Q: What does DFT-r2SCAN give for tetragonal Ta2HfC3 in P4/nmm?
A: The density is 13.84 g/cm³, the energy above competing phases is 27 meV/atom, the cohesive energy is 8.34 eV/atom and the states at Fermi level is 0.28 per eV per atom.

Task: estimate the DFT-r2SCAN result for orthorhombic ScB2C2 in Pbam.
Answer: volume 9.2 Å³ per atom

Task: estimate the DFT-r2SCAN result for tetragonal Ta2ThBa2N6 in I4/mmm.
Answer: density 8.88 g/cm³ and cohesive energy 6.53 eV/atom

Task: estimate the r2SCAN+rVV10 result for Ag3AlSb2S6 in R-3.
Answer: volume 23.8 Å³ per atom